| Compound | Symmetry | Functional | Mean Zr Bader volume [Å³] | Mean Ta Bader volume [Å³] | Mean Ag Bader volume [Å³] |
|---|---|---|---|---|---|
| ZrTaAg | P4/nmm | r²SCAN | 16.0 | 21.1 | 20.5 |